Simulation summary

At the transition-state theory on optB88-vdW//r²SCAN+rVV10 level, RuO4 adsorbed on bare (0001) face of ruthenium (1.01 nm² cell, gas at 10 Pa) (remark: not checked against measurements; a lower, reacted state exists) shows a log10(θ) at adsorption-desorption equilibrium for the intact molecule, 250 °C, reactions ignored of 0.0.
At the transition-state theory on HSE06-D3(BJ)//r²SCAN+rVV10 level, pentakis(dimethylamido)tantalum adsorbed on a full inhibitor layer of bis(dimethylamino)dimethylsilane (bound by SiMe2(NMe2)2 + H* → SiC4H12N* + C2H7N; 0.7 per nm²) on methylated a-SiO₂ representing SiOCH, with surface densities of 2.8 nm⁻² for Si-CH₃ and 1.4 nm⁻² for OH (1.45 nm² cell, gas at 10 Pa) (remark: not checked against measurements; one patch of a glass that a learned potential made; the slab may have a lower form; with estimated vibrations) shows a log10(θ) at adsorption-desorption equilibrium for the intact molecule, 250 °C, reactions ignored of -8.6.
At the transition-state theory on ωB97M-V//r²SCAN+rVV10 level, bis(tert-butylimido)bis(dimethylamido)molybdenum adsorbed on a full inhibitor layer of aniline (bound by aniline + OH* → C6H6N* + H2O; 4.5 per nm²), less one molecule per cell, on a-Al₂O₃ with an OH site density of 7.2 sites/nm² (1.11 nm² cell, gas at 10 Pa) (remark: not checked against measurements; crowded by its periodic images; one patch of a glass that a learned potential made; the slab has a lower form; with estimated vibrations) shows a log10(θ) at adsorption-desorption equilibrium for the intact molecule, 250 °C, reactions ignored of -7.3.
At the transition-state theory on r²SCAN+rVV10 level, MoOF4 adsorbed on a full inhibitor layer of aniline (bound by aniline → C6H6N* + ½ H2; 4.5 per nm²), less one molecule per cell, on TiN (100), bare (1.78 nm² cell, gas at 10 Pa) (remark: not checked against measurements; with estimated vibrations) shows a log10(θ) at adsorption-desorption equilibrium for the intact molecule, 400 °C, reactions ignored of 0.0.
At the transition-state theory on rev-vdW-DF2//r²SCAN+rVV10 level, bis(tert-butylimido)bis(dimethylamido)molybdenum adsorbed on bare (110) face of molybdenum (1.54 nm² cell, gas at 10 Pa) (remark: this method missed its lab check on desorption) shows a log10(θ) at adsorption-desorption equilibrium for the intact molecule, 250 °C, reactions ignored of 0.0.
According to transition-state theory on r²SCAN+rVV10, benzenethiol adsorbed on a-HfO₂ with an OH site density of 6.7 sites/nm² (1.19 nm² cell, gas at 10 Pa) (remark: not checked against measurements; one patch of a glass that a learned potential made) has a log10(θ) at adsorption-desorption equilibrium for the intact molecule, 250 °C, reactions ignored of -4.2.
According to transition-state theory on ωB97M-V//r²SCAN+rVV10, tetrakis(tert-butoxo)hafnium adsorbed on a full inhibitor layer of acetic acid (bound by AcOH + NH2* → C2H3O2* + NH3; 4.3 per nm²), less one molecule per cell, on amorphous Si₃N₄ with surface densities of 4.3 NH₂ and 4.3 NH per nm² (1.16 nm² cell, gas at 10 Pa) (remark: not checked against measurements; crowded by its periodic images; one patch of a glass that a learned potential made; the slab has a lower form; with estimated vibrations) has a log10(θ) at adsorption-desorption equilibrium for the intact molecule, 250 °C, reactions ignored of -7.0.
According to transition-state theory on r²SCAN+rVV10, SiH2I2 adsorbed on a full inhibitor layer of aniline (bound by aniline → C6H6N* + ½ H2; 2.0 per nm²) on bare (110) face of tungsten (1.48 nm² cell, gas at 10 Pa) (remark: not checked against measurements; with estimated vibrations) has a log10(θ) at adsorption-desorption equilibrium for the intact molecule, 400 °C, reactions ignored of 0.0.
According to transition-state theory on optB88-vdW//r²SCAN+rVV10, tricarbonyl(trimethylenemethane)ruthenium adsorbed on a full inhibitor layer of butanethiol (bound by BuSH → C4H9S* + ½ H2; 6.1 per nm²), less one molecule per cell, on bare (111) face of copper (1.48 nm² cell, gas at 10 Pa) (remark: not checked against measurements; with estimated vibrations) has a log10(θ) at adsorption-desorption equilibrium for the intact molecule, 250 °C, reactions ignored of -7.2.
At the transition-state theory on rev-vdW-DF2//r²SCAN+rVV10 level, trichloro(cyclopentadienyl)hafnium adsorbed on a-Ta₂O₅ with an OH site density of 4.7 sites/nm² (1.27 nm² cell, gas at 10 Pa) (remark: not checked against measurements; includes a surface proton's move; one patch of a glass that a learned potential made; the slab has a lower form) shows a log10(θ) at adsorption-desorption equilibrium for the intact molecule, 250 °C, reactions ignored of 0.0.
According to transition-state theory on r²SCAN+rVV10, MoCl5 adsorbed on a full inhibitor layer of acetylacetone (enol) (bound by Hacac → C5H7O2* + ½ H2; 2.7 per nm²) on bare (0001) face of cobalt (1.47 nm² cell, gas at 10 Pa) (remark: not checked against measurements; each molecule is taken to wait as the bound ion; the adsorbed precursor is ionized, so this holds only at about one per cell; the inhibitors move aside, over an unknown barrier; with estimated vibrations) has a log10(θ) at adsorption-desorption equilibrium for the intact molecule, 400 °C, reactions ignored of 0.0.
At the transition-state theory on optB88-vdW//r²SCAN+rVV10 level, MoO2Cl2 adsorbed on a full inhibitor layer of 3-hexyne (bound by hexyne + H* → C6H11*; 2.7 per nm²), less one molecule per cell, on amorphous MoO₃ with an OH density of 4.1 nm⁻², as a model of native Mo oxide (1.46 nm² cell, gas at 10 Pa) (remark: not checked against measurements; one patch of a glass that a learned potential made; with estimated vibrations) shows a log10(θ) at adsorption-desorption equilibrium for the intact molecule, 400 °C, reactions ignored of -8.4.
At the transition-state theory on HSE06-D3(BJ)//r²SCAN+rVV10 level, tricarbonyl(trimethylenemethane)ruthenium adsorbed on a full inhibitor layer of butanethiol (bound by BuSH + OH* → C4H9S* + H2O; 2.7 per nm²) on amorphous TiO2 with 4.1 OH per nm² (1.46 nm² cell, gas at 10 Pa) (remark: not checked against measurements; one patch of a glass that a learned potential made; with estimated vibrations) shows a log10(θ) at adsorption-desorption equilibrium for the intact molecule, 250 °C, reactions ignored of -6.5.
At the transition-state theory on r²SCAN+rVV10 level, tetrakis(dimethylamido)hafnium adsorbed on a full inhibitor layer of aniline (bound by aniline → C6H6N* + H*; 4.5 per nm²), less one molecule per cell, on bare C54 TiSi₂(001) surface (1.57 nm² cell, gas at 10 Pa) (remark: not checked against measurements; other bonds change too; the slab has a lower form; with estimated vibrations) shows a log10(θ) at adsorption-desorption equilibrium for the intact molecule, 250 °C, reactions ignored of -7.4.